Q: What does r²SCAN+rVV10 with HSE06 band edges give for CoPt(100)/Bi4Ge3O12(110) (remark: this method failed a lab check: a barrier's change between two metals on one substrate)?
A: The electron barrier is 2.10 eV and the hole barrier is 2.48 eV.

Q: What does r²SCAN with HSE06 band edges give for TiSi on Cd2SeTe(001) (remark: this method failed a lab check: a barrier's change between two contacts on one III–V crystal; this method failed a lab check: a barrier's change between two nitrides or other such compounds on Si or Ge)?
A: The electron barrier is -0.200 eV and the hole barrier is 1.30 eV.

Q: What does r²SCAN+rVV10 with HSE06 band edges give for CuTe(001)/ZnSe(110) (remark: this method failed a lab check: a barrier's change between two metals on one substrate)?
A: The electron barrier is 1.12 eV and the hole barrier is 1.22 eV.

Task: estimate the r²SCAN+rVV10 with HSE06 band edges result for Mo3Ge(100)/MgF2(110) (remark: this method failed a lab check: a barrier's change between two metals on one substrate).
Answer: electron barrier 2.32 eV and hole barrier 7.31 eV

Task: estimate the r²SCAN+rVV10 with HSE06 band edges result for Au(100)/CaHBr(001) (remark: this method failed a lab check: a barrier's change between two metals on one substrate).
Answer: electron barrier 2.22 eV and hole barrier 2.93 eV

Task: estimate the r²SCAN+rVV10 with HSE06 band edges result for TiN(100)/GaSb(100) (remark: this method failed a lab check: a barrier's change between two metals on one substrate).
Answer: electron barrier 0.644 eV and hole barrier -0.0295 eV

Task: estimate the r²SCAN+rVV10 with HSE06 band edges result for TiN(100)/Y2Si2O7(010) (remark: this method failed a lab check: a barrier's change between two metals on one substrate).
Answer: electron barrier 2.46 eV and hole barrier 4.16 eV

Task: estimate the r²SCAN+rVV10 with HSE06 band edges result for Ni(100)/NdBO3(101) (remark: this method failed a lab check: a barrier's change between two metals on one substrate; 4f levels left out).
Answer: electron barrier 2.74 eV and hole barrier 3.68 eV

Task: estimate the r²SCAN+rVV10 with HSE06 band edges result for Fm-3m ScSe(100) on Immm Li2PdO2(001) (remark: this method failed a lab check: a barrier's change between two metals on one substrate).
Answer: electron barrier 1.35 eV and hole barrier 1.89 eV

Q: What does r²SCAN+rVV10 with HSE06 band edges give for Fm-3m Pd(110) on Fm-3m CrN(100) (remark: this method failed a lab check: a barrier's change between two metals on one substrate)?
A: The electron barrier is 0.439 eV and the hole barrier is 1.18 eV.

Q: What does r²SCAN+rVV10 with HSE06 band edges give for the Ti(0001)/LaScO3(001) interface?
A: The electron barrier is 1.09 eV.

Q: What does r²SCAN+rVV10 with HSE06 band edges give for PdTe2(0001)/BaAgSb(0001) (remark: this method failed a lab check: a barrier's change between two metals on one substrate)?
A: The electron barrier is 0.848 eV and the hole barrier is -0.493 eV.